Computed values

| crystal | system | theory | remark | result |
|---|---|---|---|---|
| superlattice of alternating rutile TiO$_2$ and GeO$_2$ layers in the (001) orientation | 3 and 3 cation planes in turn, stress-free, space group Amm2, the ideal rutile cell's axes a ≤ b, single domain at 0 K and fixed strain | PBEsol | the same calculation in r2SCAN+rVV10 missed its lab check; the cell is polar, so this may be a frozen ferroelectric's response; undoped rutile TiO2 comes out much too soft | average static dielectric constant 40.3; ε$_⊥$(ω = 0) normal to the layers 26.8; ε$_a$(0) 47.0; static relative permittivity along the b axis 47.0; static permittivity ε$_c$ 26.8 |
| Ruddlesden-Popper Sr$_2$TiO$_4$ supercell (4 f.u.) containing 1 La and 1 Na on the Sr sublattice | lowest arrangement found, stress-free, space group Cm, the ideal Ruddlesden-Popper cell's axes a ≤ b, single domain at 0 K and fixed strain | PBEsol | the same calculation in r2SCAN+rVV10 missed its lab check; the cell is polar, so this may be a frozen ferroelectric's response | average static dielectric constant 51.3; ε$_a$(0) 70.0; static relative permittivity along the b axis 64.1; static permittivity ε$_c$ 19.7 |
| polar orthorhombic (Pca21) Hf0.25Zr0.75O2 with Sc on 6.25% of the cation sites and compensating vacancies on 1.56% of the O sites | stress-free, one quasi-random Zr23Hf7Sc2O63 cell | PBEsol | - | average clamped static dielectric constant 25.2; long-axis (a) static dielectric constant, strain-clamped 21.8; low-frequency dielectric constant along [010], clamped cell 26.9; clamped static relative permittivity along the polar axis c 26.8 |
| layer-doped Pca21 ZrO$_2$ (Sr cation fraction 6.25%, adjacent cation planes parallel to the ab plane filled in succession, charge compensated by vacancies on 3.12% of the O sublattice) | relaxed lattice, Zr$_{30}$Sr$_2$O$_{62}$ simulation cell | LDA | - | average clamped static dielectric constant 27.7; long-axis (a) static dielectric constant, strain-clamped 22.9; low-frequency dielectric constant along [010], clamped cell 26.7; clamped static relative permittivity along the polar axis c 33.5 |
| tetragonal (P42/nmc) ZrO2 with Ti on 6.25% of the cation sites | stress-free, one quasi-random Zr30Ti2O64 cell | HSE06 | the same calculation in r2SCAN+rVV10 missed its lab check; the cell is held, and may deform if free | average clamped static dielectric constant 52.4; smallest principal value of ε$_r$^S (static) 19.0; ε$_2$^S (static, ε$_1$^S ≤ ε$_2$^S ≤ ε$_3$^S, principal values) 65.4; largest principal static dielectric constant at fixed strain 72.9 |
| vacancy-compensated Gd-doped Pca2₁ ZrO$_2$, Gd on 18.8% of cation sites and vacancies on 4.69% of O sites | σ = 0, single SQS configuration, Zr$_{26}$Gd$_6$O$_{61}$ | r2SCAN+rVV10 | the polar phase is strongly distorted; a more distorted form of the stress-free polar phase is lower | average clamped static dielectric constant 28.5; long-axis (a) static dielectric constant, strain-clamped 25.1; low-frequency dielectric constant along [010], clamped cell 26.5; clamped static relative permittivity along the polar axis c 33.8 |
| Al/Ta co-substituted rutile TiO$_2$ (1 Al and 1 Ta per 8 f.u., each replacing one Ti) | lowest-energy config. found, (001) film, +2% biaxial strain, SG Cm, ideal rutile axes a ≤ b, single-domain, 0 K, const. strain | LDA | the same calculation in r2SCAN+rVV10 missed its lab check; the cell is polar, so this may be a frozen ferroelectric's response; undoped rutile TiO2 comes out much too soft | average static dielectric constant 115; static out-of-plane permittivity 99.7; ε$_a$(0) 123; static relative permittivity along the b axis 123; static permittivity ε$_c$ 99.7 |
| Al-doped t-HfO$_2$ (P42/nmc) with 6.25% cation substitution, 1.56% charge-compensating and 3.12% uncompensated O vacancies per O site | σ = 0, single SQS configuration, Hf$_{30}$Al$_2$O$_{61}$ | r2SCAN+rVV10 | this method missed its lab check; the tetragonal cell is distorted, and is tetragonal only on average | average clamped static dielectric constant 25.7; smallest principal value of ε$_r$^S (static) 20.4; ε$_2$^S (static, ε$_1$^S ≤ ε$_2$^S ≤ ε$_3$^S, principal values) 27.5; largest principal static dielectric constant at fixed strain 29.3 |
| tetragonal (P42/nmc) Hf0.5Zr0.5O2 with La on 6.25% of the cation sites and Ta on 6.25% of the cation sites | clamped to the polar phase's (001) plane at 0% biaxial strain, in its own lowest orientation, one quasi-random Hf14Zr14La2Ta2O64 cell | PBEsol | the same calculation in r2SCAN+rVV10 missed its lab check; the tetragonal cell is distorted, and is tetragonal only on average | average clamped static dielectric constant 58.6; zero-frequency out-of-plane permittivity, strain-clamped, with in-plane fourfold axis 67.0; smallest principal value of ε$_r$^S (static) 21.8; ε$_2$^S (static, ε$_1$^S ≤ ε$_2$^S ≤ ε$_3$^S, principal values) 59.5; largest principal static dielectric constant at fixed strain 94.5 |
| tetragonal (P42/nmc) ZrO2 with Sn on 37.5% of the cation sites | stress-free, one quasi-random Zr20Sn12O64 cell | HSE06 | the same calculation in r2SCAN+rVV10 missed its lab check; the tetragonal cell is distorted, and is tetragonal only on average; functionals disagree widely | average clamped static dielectric constant 41.0; smallest principal value of ε$_r$^S (static) 15.8; ε$_2$^S (static, ε$_1$^S ≤ ε$_2$^S ≤ ε$_3$^S, principal values) 49.6; largest principal static dielectric constant at fixed strain 57.5 |
| ZrO$_2$, tetragonal, S.G. P42/nmc, 6.25% of cation sites occupied by Te | σ = 0, single SQS configuration, Zr$_{30}$Te$_2$O$_{64}$ | PBEsol | the same calculation in r2SCAN+rVV10 missed its lab check | average clamped static dielectric constant 55.7; smallest principal value of ε$_r$^S (static) 22.4; ε$_2$^S (static, ε$_1$^S ≤ ε$_2$^S ≤ ε$_3$^S, principal values) 68.8; largest principal static dielectric constant at fixed strain 75.8 |
| Ga-doped monoclinic ZrO$_2$ (P21/c) with Ga on 12.5% of cation sites and charge-compensating vacancies on 3.12% of O sites | in-plane cell vectors of the polar phase's (001) plane scaled by 0% biaxial strain, own orientation of lowest energy, one special quasi-random Zr$_{28}$Ga$_4$O$_{62}$ cell | r2SCAN+rVV10 | not checked against measurements | average clamped static dielectric constant 19.8; out-of-plane static dielectric constant (constant strain, long axis parallel to the film normal, twofold axis perpendicular to it) 16.8; mean optical dielectric constant 4.80; smallest principal value of ε$_r$^S (static) 16.6; ε$_2$^S (static, ε$_1$^S ≤ ε$_2$^S ≤ ε$_3$^S, principal values) 20.8; largest principal static dielectric constant at fixed strain 22.1 |
| P42/nmc-phase HfO$_2$ whose cation sites are 12.5% B and whose O sites are 3.12% vacant, the vacancies compensating the dopant | σ = 0, single SQS configuration, Hf$_{28}$B$_4$O$_{62}$ | LDA | the same calculation in r2SCAN+rVV10 missed its lab check; the tetragonal cell is distorted, and is tetragonal only on average; the cell is held, and may deform if free; linear only in small fields | average clamped static dielectric constant 27.4; smallest principal value of ε$_r$^S (static) 18.2; ε$_2$^S (static, ε$_1$^S ≤ ε$_2$^S ≤ ε$_3$^S, principal values) 30.6; largest principal static dielectric constant at fixed strain 33.5 |
| monoclinic (P21/c) Hf0.5Zr0.5O2 with Al on 6.25% of the cation sites and compensating vacancies on 1.56% of the O sites | clamped to the polar phase's (001) plane at +3% biaxial strain, in its own lowest orientation, one quasi-random Hf15Zr15Al2O63 cell | r2SCAN | not checked against measurements | average clamped static dielectric constant 18.7; clamped out-of-plane static permittivity, with the long and twofold axes both in the film plane 20.4; mean optical dielectric constant 4.57; smallest principal value of ε$_r$^S (static) 16.1; ε$_2$^S (static, ε$_1$^S ≤ ε$_2$^S ≤ ε$_3$^S, principal values) 19.1; largest principal static dielectric constant at fixed strain 20.9 |
| polar orthorhombic (Pca21) Hf0.5Zr0.5O2 with La on 6.25% of the cation sites and compensating vacancies on 1.56% of the O sites | (111) film at -1% biaxial strain, one quasi-random Hf15Zr15La2O63 cell | LDA | not checked against measurements | average clamped static dielectric constant 23.2; static dielectric constant normal to the film at fixed strain 23.8; mean optical dielectric constant 5.30; long-axis (a) static dielectric constant, strain-clamped 20.5; low-frequency dielectric constant along [010], clamped cell 24.4; clamped static relative permittivity along the polar axis c 24.6 |
| (110)-oriented SrTiO$_3$/BaTiO$_3$ perovskite superlattice | 1 and 3 cation planes in turn, stress-free, space group Pm, pseudocubic axes a ≤ b, single domain at 0 K and fixed strain | PBEsol | the same calculation in r2SCAN+rVV10 missed its lab check; the cell is polar, so this may be a frozen ferroelectric's response; omits the quantum motion that keeps real SrTiO3 non-polar | average static dielectric constant 78.8; ε$_⊥$(ω = 0) normal to the layers 82.7; ε$_a$(0) 69.3; static relative permittivity along the b axis 69.3; static permittivity ε$_c$ 97.8 |